Simulation summary

ωB97M-V//ωB97X-D3(BJ) run on gaseous MoO2Cl(NEtMe), name: chloro(ethylmethylamido)dioxomolybdenum (remark: the ion is at best metastable) finished: change in the cation's energy on relaxing from the neutral's geometry = -0.54 eV
r2SCAN run on wurtzite AlN with 27.1% Sc on the cation sublattice, stress-free, one quasi-random Al35Sc13N48 cell (remark: the same calculation in r2SCAN+rVV10 missed its lab check) finished: optical permittivity perpendicular to c = 4.82, optical permittivity along c = 5.03
LAK with a full core hole on r2SCAN geometries run on non-crystalline In–Ga–Zn oxide with [In]:[Ga]:[Zn] = 10:1:1, O atom (neighbours Zn at 1.98 Å (which has 4 O), Zn at 1.99 Å (5 O), In at 2.13 Å (5 O), In at 2.14 Å (5 O)), defect-free, quenched sample 4, 1 eV broadening, energy scale calibrated to ZnO's measured peak (remark: such values missed their lab check; a learned potential made the glass) finished: onset of the O K-edge absorption (where the cross-section reaches 0.25 Mb) = 531.67 eV, centroid of the O K-edge absorption (over 528 to 548 eV) = 538.80 eV, peak energy of the O K-edge absorption (1st of 3 peaks) = 534.5 eV, peak energy of the O K-edge absorption (2nd of 3 peaks) = 538.8 eV, peak energy of the O K-edge absorption (3rd of 3 peaks) = 543.3 eV
r2SCAN run on amorphous InGaZnO₄ with a low mass density of 5.53 g cm⁻³, O atom (bonded to 2 In and 1 Ga at 1.83 to 2.16 Å), defect-free, quenched sample 3 (remark: such values missed their lab check; a learned potential made the glass) finished: quadrupole coupling C_Q of ¹⁷O = 5.69 MHz, field-gradient asymmetry η = 0.14
r2SCAN on HSE06 geometries run on 4H-SiC, defect pair of an interstitial nitrogen atom and an interstitial nitrogen atom (Nᵢ–Nᵢ), 4H polytype, charge +1, spin 1/2, about C1 symmetry, nucleus: C with 4 Si at 1.79 to 1.91 Å, 2.79 Å from the atom with the most spin (remark: this charge is never the stable one; in a test radical the isotropic part was over 25% off the all-electron value) finished: isotropic ¹³C hyperfine coupling a = 23.1 MHz, axial ¹³C hyperfine coupling b (A∥ = a + 2b) = 3.63 MHz
LDA on r2SCAN+rVV10 geometries run on free-standing (101) slab of polar orthorhombic (Pca21) Hf₀.₅Zr₀.₅O₂ with 4 cation layers, polar axis c, Hf and Zr in alternate planes, with 3 H2O taken up on each face and 1 × (H⁺ taken off on the positive face and H⁺ added on the negative face) per 37 Å² cell (remark: not checked against measurements; sensitive to the arrangement of H) finished: vacuum level at the polarization's positive face minus that at its negative face = 0.96 eV
ωB97M(2)//PBE0-D3(BJ) run on gas-phase reaction Zn(NCO)2 → Zn(NCO) + NCO (remark: not checked against measurements) finished: bond dissociation enthalpy at 298 K = 431.1 kJ/mol
r2SCAN+rVV10 run on AlN in the flat-layer P6_3/mmc-type hexagonal structure (planarity imposed), 29.2% of cation sites occupied by Sc, stress-free, one quasi-random Al34Sc14N48 cell finished: volume per cation site = 21.49 Å³, c/a ratio = 1.252